Calculated properties

Formula	Symmetry	Case	Theory	Result
Pd<sub>4</sub>Se<sub>3</sub>S<sub>5</sub>	R3	+1.6% equibiaxial strain in (0001)	MS2	density of states within about 0.4 eV of the Fermi level 0.587 states/eV per atom
HfTiVN<sub>3</sub>	P-3m1	-	DFT-PBEsol	density of states within about 0.4 eV of the Fermi level 0.534 states/eV per atom
Au<sub>5</sub>In	Pmm2	-	DFT (LDA)	density of states within about 0.4 eV of the Fermi level 0.296 states/eV per atom
Fe2PtPd	P4/mmm	spins alternating (110) planes	PW91	density of states within about 0.4 eV of the Fermi level 0.995 states/eV per atom; largest spin moment on one atom 2.869 μB